Computed values

InSb2Te4 (C2/m) | LDA | density of states N(E) averaged over approximately E_F ± 0.4 eV 0.386 states/eV per atom
Ta2Nb4C3 (Cm), neutral Ta vacancy (site 2 of 2), 27-atom cell | rev-vdW-DF2 | density of states N(E) averaged over approximately E_F ± 0.4 eV 0.530 states/eV per atom